Calculated properties

At the MACE-MPA-0 (machine-learned potential) level, CsRbV2N4 in F-43m (remark: doubtful: the cell and its end members may not have kept one structure) shows an energy of mixing from RbVN2 and CsVN2 in the I-42d structure of 5.250 meV/atom.